Computed values

compound, space group, case, theory, remark, result
CrPd2Au, "P4/mmm, #123", "W substitutional on Cr (W_Cr), on 1 of 8 sublattice sites", PBEsol+DMFT, -, largest local d moment surviving at long times in the paramagnet 4.389 μ_B; maximum short-time (τ = 0) d-shell moment 4.467 μ_B
Pt5AgZn6, Cmmm, "(010) surface, 18.0 Å film", vdW-DF2, -, density of states within about 0.2 eV of the Fermi energy 0.292 states/eV per atom
Ru3Pt, "P63/mmc, #194", -, DFT-r2SCAN, -, density of states within about 0.4 eV of the Fermi energy 1.083 states/eV per atom
Nb2CuZn3 (10-10), "P63/mmc, #194", 4.3 Å thick film, MACE-MPA-0 (machine-learned potential), -, surface energy σ 1.55 J/m^2
La2Ni2Ga, Cmmm, "(100) surface, 9.8 Å film", DFT-HSE06, doubtful: it includes the strain energy of another functional's geometry, surface energy σ 1.11 J/m^2
CdGeBr4, C2/m, "sheet, 2 layers", rev-vdW-DF2, -, cleaving energy 0.20 J/m^2
YZrSe3 (010), "P21/m, #11", 3.8 Å thick film, HISS, -, calculated E_g^dir 1.080 eV
Zr2SiAsTe2, "P-4m2, #115", -, rev-vdW-DF2, -, lattice parameter a 3.752 Å; cell parameter along the c axis 9.781 Å; ρ 6.522 g/cm^3; average nearest-neighbor distance 2.812 Å; mean nearest-neighbour (NN) distance of silicon for a coordination number of 8 2.728 Å
TlTaF6, "Fm-3m, #225", "vanadium substitutional on Ta, on 1 of 4 sublattice sites", DSH, doubtful, calculated max. energy gap near E_F 5.855 eV
Te2O3F2, P-1, "P substituting for O (site 3 of 3), 1 in 12", r2SCAN+D3(BJ), -, substitution energy 4.69 eV
clinopyroxene CaFeGe2O6 (001), -, 10.4 Å thick film, BLYP, -, maximum atom-resolved spin moment 3.627 μ_B
CoPdPt3Ni4, "Fmm2, #42", -, DFT-r2SCAN, -, magnetization M 0.75 μB/atom
Mn3Cu4Ge2, -, "slab model of the (10-10) surface, ~12 Å thick, indexed on the ordered crystal's axes, outermost Cu replaced by Ni", DFT-PBEsol, -, magnetization M 1.08 μB/atom
Cd3ZnS2Se2, "P3m1, #156", "I substitutional on Se (I_Se) (next to 4 Cd), on 1 of 8 sublattice sites", DFT-r2SCAN, -, lattice parameter a 4.179 Å; cell parameter along the c axis 13.95 Å; average of the 4 shortest interatomic distances from the doping site 2.980 Å; per-atom volume change ΔV/V_0 2.938 %
CoNiAl6, R3m, "(11-20) surface, 4.1 Å film", MACE-MPA-0 (machine-learned potential), -, surface energy σ 1.22 J/m^2
CoAlGe, "P4/nmm, #129", "Pb substitutional on Ge (Pb_Ge), on 1 of 8 sublattice sites", DFT-r2SCAN, -, substitution energy 1.49 eV
TeI4, "P-1, #2", "Se substitutional on Te (Se_Te), on 1 of 6 sublattice sites", rVV10, -, lattice parameter a 7.088 Å; b-axis lattice constant 7.222 Å; cell parameter along the c axis 8.434 Å; average of the 6 shortest interatomic distances from the doping site 2.928 Å; per-atom volume change ΔV/V_0 -1.355 %
Ni5AgIn9, P31m, -, MACE-MPA-0 (machine-learned potential), -, isotropic shear modulus μ (Hill approximation) 37.40 GPa; Hill-averaged Young's modulus 97.60 GPa; elastic stiffness constant C11 125.6 GPa; elastic stiffness constant C12 62.90 GPa; elastic stiffness constant C13 51.78 GPa; elastic stiffness constant C33 169.1 GPa
LuVO3, Pnma, "(100) surface, 5.5 Å film", DFT-PBEsol, doubtful: the result may have an error that comes from the set-up or the analysis, maximum atom-resolved spin moment 1.409 μ_B
PbPo, Fm-3m, "neutral Pb-on-Po antisite, 32-atom cell", DFT-r2SCAN, -, average outward movement of the atoms coordinating the defect site -0.016 Å; maximum host-atom displacement Δr_max 0.016 Å
Y3AlN, "Pm-3m, #221", -, DFT-r2SCAN, -, lattice parameter a 4.769 Å
Cs2ScTlI6, "R-3, #148", "Br substitutional on I (Br_I), on 1 of 18 sublattice sites", DFT-HSE06, -, calculated max. energy gap near E_F 3.411 eV; calculated E_gap (HOMO-LUMO) 3.411 eV
AgSnCl3, R-3, "(10-10) surface, 4.1 Å film", HSE12, -, calculated band gap 4.53 eV
Sc2TaNbGe2 (001), "P-4m2, #115", 14.7 Å thick film, vdW-DF-C09, -, density of states within about 0.2 eV of the Fermi energy 0.892 states/eV per atom
AlGeS3, "P-31m, #162", -, M06-SX, -, median optical transition energy 7.381 eV
TaNbRu4Rh2, "Pmm2, #25", "neutral missing Ru atom (v_Ru) (site 1 of 4), 32-atom supercell", DFT-HSE06, -, density of states within about 0.4 eV of the Fermi energy 0.720 states/eV per atom
K2BF6, "Cm, #8", -, DFT-PBEsol, -, formation energy from the elements -2.57 eV per atom
Mg3ScZr2, C2/m, "neutral Sc-on-Zr antisite (next to 5 Mg, 1 Sc and 6 Zr), 36-atom cell, from the pure elements", PET-MAD-S 1.6 (machine-learned potential), -, ΔE_f -0.05 eV
Zn2SnSiAs4, "I-42m, #121", "neutral missing Si atom (v_Si), 32-atom supercell", DFT (LDA), -, calculated E_gap (HOMO-LUMO) 0.000 eV
Hf5Mo5Ge6, "P321, #150", -, r2SCAN+SOC, -, density of states within about 0.4 eV of the Fermi energy 0.609 states/eV per atom
ilmenite ZnSnO3, -, "Mg substitutional on Sn (Mg_Sn), on 1 of 8 sublattice sites", DFT-r2SCAN, -, net spin magnetic moment per cell 2 μ_B; maximum atom-resolved spin moment 0.205 μ_B
Ba2AuCu, -, "slab model of the (11-20) surface, approximately 9 Å thick", SCAN+rVV10, -, density of states within about 0.2 eV of the Fermi energy 0.639 states/eV per atom